Computed values

TaPd2Zn (P4/mmm, No. 123)
functional: mBEEF
density of states N(E) averaged over approximately EF ± 0.2 eV: 0.466 states/eV per atom
mean Fermi speed: 5.426 10⁵ m/s

Pt4Ag(001) (C2/m, No. 12), t_film = 12.0 Å
functional: vdW-DF-cx
density of states N(E) averaged over approximately EF ± 0.2 eV: 1.506 states/eV per atom

Pt3Cu (P4/mmm, No. 123)
functional: HISS
density of states N(E) averaged over approximately EF ± 0.2 eV: 0.896 states/eV per atom
mean Fermi speed: 4.923 10⁵ m/s

BaPdSiGe2 (I4mm), (100) surface, 9.0 Å film
functional: v2-sregTM
density of states N(E) averaged over approximately EF ± 0.2 eV: 0.438 states/eV per atom

WMoGe2Si2(010) (Amm2, No. 38), t_film = 6.9 Å
functional: HISS
remark: doubtful
density of states N(E) averaged over approximately EF ± 0.2 eV: 0.471 states/eV per atom

Sr2Ag6In (P-3m1, No. 164)
functional: TM
remark: doubtful
density of states N(E) averaged over approximately EF ± 0.2 eV: 0.505 states/eV per atom

La4YAu5(110) (P4/mmm, No. 123), t_film = 5.2 Å
functional: DFT-PBEsol
density of states N(E) averaged over approximately EF ± 0.2 eV: 1.093 states/eV per atom

Y5Ir4Ni (P4/mmm)
functional: BEEF-vdW
density of states N(E) averaged over approximately EF ± 0.2 eV: 0.536 states/eV per atom

Au4In(100) (I4/m, No. 87), t_film = 9.9 Å
functional: TM
density of states N(E) averaged over approximately EF ± 0.2 eV: 0.302 states/eV per atom

U2CrN3 (Immm), (010) surface, 7.4 Å film
functional: DFT-r2SCAN
remark: doubtful
density of states N(E) averaged over approximately EF ± 0.2 eV: 0.650 states/eV per atom
spin polarisation near the Fermi level: 74.08 %
maximum local spin moment: 3.141 Bohr magnetons

LaY4Al5(101) (P4/mmm, No. 123), t_film = 10.6 Å
functional: DFT-PBEsol
density of states N(E) averaged over approximately EF ± 0.2 eV: 0.802 states/eV per atom

MnP-type IrSi (Pnma), (010) surface, 4.9 Å film
functional: vdW-DF3-opt1
density of states N(E) averaged over approximately EF ± 0.2 eV: 0.443 states/eV per atom

BaCuBiAs (P4/nmm, No. 129)
functional: DFT-HSE06
density of states N(E) averaged over approximately EF ± 0.2 eV: 0.414 states/eV per atom

VO (R-3m), (11-20) surface, 9.2 Å film
functional: DFT-r2SCAN
remark: doubtful
density of states N(E) averaged over approximately EF ± 0.2 eV: 0.285 states/eV per atom
spin polarisation near the Fermi level: 89.47 %
maximum local spin moment: 2.272 Bohr magnetons

CaAg2GeSi (I4mm, No. 107)
functional: HSE03
density of states N(E) averaged over approximately EF ± 0.2 eV: 0.247 states/eV per atom

Ag4Al7(100) (C2/m, No. 12), t_film = 9.1 Å
functional: DFT-PBEsol
density of states N(E) averaged over approximately EF ± 0.2 eV: 0.326 states/eV per atom

ZrNiSi2(001) (Cmcm, No. 63), t_film = 13.4 Å
functional: SG4
density of states N(E) averaged over approximately EF ± 0.2 eV: 0.327 states/eV per atom

NiGeP3(010) (Cc, No. 9), t_film = 10.6 Å
functional: HISS
density of states N(E) averaged over approximately EF ± 0.2 eV: 0.159 states/eV per atom

Y3RhPd2Sn3(10-10) (P-62m, No. 189), t_film = 13.0 Å
functional: DFT (LDA)
density of states N(E) averaged over approximately EF ± 0.2 eV: 0.554 states/eV per atom

Sr2Ni3 (P-3m1, No. 164)
functional: AM05
density of states N(E) averaged over approximately EF ± 0.2 eV: 0.895 states/eV per atom

TiAg2Cu3Al4(010) (Cm, No. 8), t_film = 6.2 Å
functional: DFT-PBEsol
density of states N(E) averaged over approximately EF ± 0.2 eV: 0.476 states/eV per atom

Sr2Pd2Ag(100) (P4/mbm, No. 127), t_film = 14.8 Å
functional: DFT (LDA)
density of states N(E) averaged over approximately EF ± 0.2 eV: 0.425 states/eV per atom

Mg3Ni2In2 (R-3m), (0001) surface, 13.9 Å film
functional: DFT-r2SCAN
density of states N(E) averaged over approximately EF ± 0.2 eV: 0.369 states/eV per atom

Zr3Ta2C5(100) (C2/m, No. 12), t_film = 18.7 Å
functional: DFT-HSE06
density of states N(E) averaged over approximately EF ± 0.2 eV: 0.268 states/eV per atom